Relaxed structures from a DFT study of the etch step (*Ge)2(*GeF)SiF → the surface without it + SiF2(g) (SiF2 leaving, with its neighbour's F) on Si0.5Ge0.5(100)-(2×1), with one F on each dimer atom

They can include metastable forms and reference structures, such as a clean host or a free molecule. Learned potentials proposed many of the starting structures, and made any amorphous part.

A slab (F6Ge28H16Si27), relaxed in r2SCAN+rVV10 with the first 32 atoms held:
77
Lattice="11.0667 0 0 0 11.0667 0 0 0 25" pbc="T T F"
H 3.598 0.842 6.015
H 9.121 0.841 6.005
H 4.704 1.916 6.021
H 10.257 1.954 6.036
H 0.807 3.582 6.037
H 6.372 3.599 6.016
H 1.93 4.685 6.029
H 7.483 4.721 6.046
H 9.133 6.326 6.044
H 3.584 6.371 6
H 4.724 7.489 6.036
H 10.237 7.505 6.044
H 0.831 9.102 6.049
H 6.342 9.119 6.042
H 1.928 10.234 6.016
H 7.467 10.225 6.018
Ge 2.767 0 6.959
Ge 8.3 0 6.959
Si 0 2.767 6.959
Ge 5.533 2.767 6.959
Ge 2.767 5.533 6.959
Si 8.3 5.533 6.959
Si 0 8.3 6.959
Si 5.533 8.3 6.959
Si 1.383 1.383 8.343
Ge 6.917 1.383 8.343
Si 4.15 4.15 8.343
Ge 9.683 4.15 8.343
Si 1.383 6.917 8.343
Si 6.917 6.917 8.343
Ge 4.15 9.683 8.343
Ge 9.683 9.683 8.343
Si 2.749 2.781 9.661
Si 0.056 5.507 9.7
Ge 5.542 5.527 9.742
Ge 2.739 8.28 9.749
Si 8.241 8.32 9.667
Si 5.54 11.057 9.71
Ge 0.002 0.041 9.779
Ge 8.329 2.755 9.791
Ge 9.643 6.917 10.94
Ge 4.128 1.377 11.022
Si 1.405 4.095 11.088
Si 6.964 4.178 11.109
Si 1.379 9.677 11.101
Ge 6.891 9.685 11.142
Si 9.717 1.426 11.225
Ge 4.145 6.92 11.22
Ge 5.559 2.782 12.412
Si 8.349 5.585 12.404
Ge 11.004 8.259 12.408
Si 2.769 11.029 12.398
Ge 8.335 0.008 12.588
Si 0.075 2.785 12.556
Ge 2.713 5.454 12.595
Si 5.537 8.309 12.604
Si 1.425 1.273 13.835
Si 7.038 6.963 13.849
Ge 9.957 4.494 13.868
Ge 1.002 6.642 13.925
Si 9.65 9.588 13.918
Si 4.058 9.677 13.858
Ge 6.917 1.46 13.96
Ge 4.24 4.119 13.982
Si 0.416 10.547 15.027
Si 5.032 0.407 15.123
Ge 3.286 2.154 15.107
Ge 7.948 3.495 15.104
Si 6.116 5.177 15.073
Ge 2.081 8.695 15.054
Ge 8.968 7.638 15.2
F 0.088 10.951 16.54
F 5.775 5.588 16.581
F 5.408 11.044 16.613
F 2.806 2.515 16.745
F 2.574 8.439 16.709
F 8.264 3.072 16.766

A slab (F6Ge28H16Si27), relaxed in r2SCAN+rVV10 with the first 32 atoms held:
77
Lattice="11.0667 0 0 0 11.0667 0 0 0 25" pbc="T T F"
H 3.598 0.842 6.015
H 9.121 0.841 6.005
H 4.704 1.916 6.021
H 10.257 1.954 6.036
H 0.807 3.582 6.037
H 6.372 3.599 6.016
H 1.93 4.685 6.029
H 7.483 4.721 6.046
H 9.133 6.326 6.044
H 3.584 6.371 6
H 4.724 7.489 6.036
H 10.237 7.505 6.044
H 0.831 9.102 6.049
H 6.342 9.119 6.042
H 1.928 10.234 6.016
H 7.467 10.225 6.018
Ge 2.767 0 6.959
Ge 8.3 0 6.959
Si 0 2.767 6.959
Ge 5.533 2.767 6.959
Ge 2.767 5.533 6.959
Si 8.3 5.533 6.959
Si 0 8.3 6.959
Si 5.533 8.3 6.959
Si 1.383 1.383 8.343
Ge 6.917 1.383 8.343
Si 4.15 4.15 8.343
Ge 9.683 4.15 8.343
Si 1.383 6.917 8.343
Si 6.917 6.917 8.343
Ge 4.15 9.683 8.343
Ge 9.683 9.683 8.343
Si 5.526 0.003 9.707
Si 2.731 2.801 9.667
Si 0.066 5.496 9.686
Ge 5.543 5.532 9.73
Si 8.255 8.307 9.685
Ge 11.065 0.035 9.77
Ge 8.324 2.751 9.8
Ge 2.75 8.283 9.755
Ge 9.682 6.88 10.945
Ge 4.106 1.4 11.017
Si 1.386 4.111 11.113
Si 6.949 4.189 11.102
Si 1.377 9.685 11.092
Ge 6.881 9.697 11.126
Si 9.706 1.387 11.225
Ge 4.18 6.926 11.224
Ge 5.538 2.798 12.408
Si 8.328 5.595 12.398
Ge 11.007 8.274 12.399
Si 2.744 11.058 12.392
Si 0.035 2.759 12.545
Ge 2.734 5.491 12.586
Si 5.57 8.339 12.628
Ge 8.307 11.039 12.621
Si 1.341 1.24 13.835
Si 7.213 7.101 13.843
Si 4.089 9.762 13.85
Ge 9.754 4.276 13.87
Si 9.512 9.383 13.889
Ge 6.835 1.421 13.964
Ge 4.272 4.191 13.973
Ge 1.241 6.852 13.962
Ge 2.19 8.831 15.025
Si 0.31 10.447 15.047
Si 4.982 0.454 15.13
Ge 3.234 2.199 15.099
Ge 7.819 3.386 15.062
Si 6.21 5.269 15.1
Ge 10.325 6.225 15.303
F 11.063 10.898 16.545
F 5.339 0.035 16.628
F 5.823 5.633 16.605
F 2.742 2.588 16.728
F 8.274 3.04 16.717
F 2.621 8.486 16.687
